Computed values

r2SCAN-D4/SMD//B3LYP-D4 gives the cleavage of the Si–N bond in the oxynitride cluster model Si(OSiH₃)(NH₂)₂–NHSiH₃ of silicon oxynitride by F⁻ and NH₄⁺ in water (associative mechanism, 3 additional explicit waters, preformed etchant complex at 1 mol/L) (remark: this method missed its lab check; the change with temperature is unreliable; probably overstates the barrier, as another protonated group would leave first; ωB97M-V's Si-N barriers are far below those from measured etch rates) a log₁₀(k_TST/s⁻¹) per bond (80 °C, [preassociated etchant] = 1 M) of 5.1.
ωB97M-V/C-PCM//B3LYP-D4 predicts that the breaking of the Zn-S bond in a cluster model of ZnS, Zn(OH)(H₂O)₂-SH, on reaction with HCl in the aqueous phase (extra explicit H2O: 3, etchant: 1 mol/L, preassociated, pathway: metal binds incoming ligand first) (remark: this method missed its lab check; the change with temperature is unreliable; the metal has fewer neighbors than in many solids, so may react far more easily than its film; the metal may hold too few waters; ωB97M-V's barriers on metals are below measured ones) has a log₁₀(k_TST/s⁻¹) per bond (80 °C, [preassociated etchant] = 1 M) of 4.1.
ωB97M-V/C-PCM//B3LYP-D4 gives the aqueous cleavage of the Sc-N bond of Sc(OH)F(H2O)-NHSc(OH)2(H2O) (a cluster model of ScN) by HF (3 further explicit waters, etchant at 1 mol/L, a path on which the metal first binds the new group) (remark: this method missed its lab check; the change with temperature is unreliable; the metal has fewer neighbors than in many solids, so may react far more easily than its film; the metal may hold too few waters; ωB97M-V's barriers on metals are below measured ones; forms with a further bridge, which can be much lower, were left out) a common logarithm of the transition-state theory (TST) rate per bond per second in 1 molar etchant at 80 °C of 7.3.
PBE0-D3(BJ)/SMD//B3LYP-D4 predicts that the breaking of the silicon–silicon bond in SiF₃-SiH₃ (a molecular model of silicon) by the F⁻ anion with the NH₄⁺ cation in water (associative mechanism, 3 additional explicit waters, preformed etchant complex at 1 mol/L) (remark: this method missed its lab check; the change with temperature is unreliable) has a log₁₀(k_TST/s⁻¹) per bond (80 °C, [preassociated etchant] = 1 M) of 0.0.
r2SCAN-D4/SMD//B3LYP-D4 predicts that aqueous Si-O hydrolysis of low-k OSG (cluster model Si(CH₃)₃-OH) (in neat water with 3 additional explicit waters, direct route without adduct formation) (remark: this method missed its lab check; the change with temperature is unreliable) has a per-bond log10 TST rate (rate in s⁻¹) in water alone at T = 80 °C of -9.9 and a per-bond log10 TST rate (rate in s⁻¹) in water alone at T = 160 °C of -7.3.
LC-ωPBE-D3(BJ)/SMD//B3LYP-D4 gives the aqueous cleavage of the Ti-O bond of TiF3-OTi(OH)3 (a cluster model of TiO2) by H3PO4 (3 further explicit waters, etchant at 1 mol/L, a path on which the metal first binds the new group) (remark: this method missed its lab check; the change with temperature is unreliable; the metal has fewer neighbors than in many solids, so may react far more easily than its film; the metal may hold too few waters; ωB97M-V's barriers on metals are below measured ones; forms with a further bridge, which can be much lower, were left out) a common logarithm of the transition-state theory (TST) rate per bond per second in 1 molar etchant at 80 °C of 5.5 and a common logarithm of the transition-state theory (TST) rate per bond per second in 1 molar etchant at 160 °C of 6.7.
ωB97M-V/C-PCM//B3LYP-D4 predicts that the aqueous cleavage of the Si-O bond of Si(OH)3-OAl(OH)2(H2O) (a cluster model of a silicate of Al) by acid hydrolysis with H3O⁺ (3 further explicit waters, etchant at 1 mol/L, associative path) (remark: this method missed its lab check; the change with temperature is unreliable; the metal has fewer neighbors than in many solids, so may react far more easily than its film; the metal may hold too few waters; forms with a further bridge, which can be much lower, were left out) has a common logarithm of the transition-state theory (TST) rate per bond per second in 1 molar etchant at 80 °C of 0.7 and a common logarithm of the transition-state theory (TST) rate per bond per second in 1 molar etchant at 160 °C of 2.7.
r2SCAN-D4/SMD//B3LYP-D4 gives the wet-etch step in which HF₂⁻(aq) cleaves the Zn-O bond of Zn(OH)(H₂O)₂-OIn(OH)₂(H₂O) (a cluster standing in for IGZO, ITO or another oxide of In, Ga, Zn or Sn) (1 M etchant, 3 more waters treated explicitly, bond from the metal to the incoming group forms first) (remark: this method missed its lab check; the change with temperature is unreliable; the metal has fewer neighbors than in many solids, so may react far more easily than its film; the metal may hold too few waters; ωB97M-V's barriers on metals are below measured ones; forms with a further bridge, which can be much lower, were left out) a common logarithm of the transition-state theory (TST) rate per bond per second in 1 molar etchant at 80 °C of 8.5.
PBE0-D3(BJ)/SMD//B3LYP-D4 predicts that the aqueous cleavage of the Si-Si bond of SiH(OSiH3)2-SiH3 (a cluster model of silicon's native oxide) by water (helped by NH3) (3 additional explicit H₂O, etchant at 1 mol L⁻¹, associative reaction path) (remark: this method missed its lab check; the change with temperature is unreliable) has a common logarithm of the transition-state theory (TST) rate per bond per second in 1 molar etchant at 80 °C of 3.7.
r2SCAN-D4/SMD//B3LYP-D4 gives the oxidation of the Ge–Si bond in the SiGe cluster model Ge(OH)₂F-SiH₃ by HO₂⁻ in water (3 additional explicit water molecules, 1 M etchant, stepwise oxidation) (remark: this method missed its lab check; the change with temperature is unreliable; another path, with a much lower barrier, may be taken instead; ωB97M-V's barriers for Ge and SiGe are far above those from measured etch rates) a common logarithm of the transition-state theory (TST) rate per bond per second in 1 molar etchant at 80 °C of 7.0.
ωB97M-V/C-PCM//B3LYP-D4 gives the oxidation of the Si–H bond in the SiGe cluster model Si(GeH₃)₃–H by H₂SO₅ in aqueous solution (3 extra waters included explicitly, relative to the preassociated etchant at 1 M, single-step oxidation path) (remark: this method missed its lab check; the change with temperature is unreliable; B3LYP-D4 and ωB97M-V disagree, so the saddle may be misplaced; probably too high, as this functional overestimates saddles with a long O-O bond) a log₁₀(k_TST/s⁻¹) per bond (80 °C, [preassociated etchant] = 1 M) of -11.6 and a log₁₀(k_TST/s⁻¹) per bond (130 °C, [preassociated etchant] = 1 M) of -9.8.
DLPNO-CCSD(T)/CBS//B3LYP-D4 plus ωB97M-V/SMD solvation predicts that splitting of Si(OH)₃–CH₃ (a cluster mimicking low-k organosilica) at the Si–C bond by HF₂⁻ under aqueous conditions (without additional explicit water molecules, etchant 1 mol L⁻¹, associative route) (remark: this method missed its lab check; the change with temperature is unreliable; B3LYP-D4 and ωB97M-V disagree, so the saddle may be misplaced; with so few waters the barrier may be far off) has a common logarithm of the transition-state theory (TST) rate per bond per second in 1 molar etchant at 80 °C of -8.8.